First-principles data

[DFT-r2SCAN] La2Pd6B (R-3m), (0001) surface plane, t_film = 5.1 Å: mean nearest-neighbour (NN) spacing = 2.313 Å, film thickness (nucleus to nucleus) = 2.881 Å, separation of the closest pair of atoms = 2.129 Å